DFT results

Y12Ni6Te in Im-3 by r2SCAN -> R(450 nm) 52 %, R(550 nm) 49 %, R(633 nm) 49 %, R(650 nm) 49 %
KLaSiS4 in P21 by r2SCAN+rVV10 -> elastic modulus c11 59.2 GPa, elastic modulus c12 13.0 GPa, elastic modulus c13 16.1 GPa, elastic modulus c22 50.3 GPa, elastic modulus c23 10.0 GPa, elastic modulus c33 41.1 GPa
PaK2I2Br4 in #12 by r2SCAN+rVV10 -> convex hull distance ΔE_hull 18 meV per atom, energy of cohesion 3.66 eV/atom, D_calc 4.27 g/cm3, formation energy with SOC -1.701 eV/atom
FrCaI3 in P63/mmc by r2SCAN+rVV10 -> calculated minimum direct band gap 3.70 eV, calculated E_gap with SO coupling 3.44 eV, calculated Eg^dir (with SOC) 3.44 eV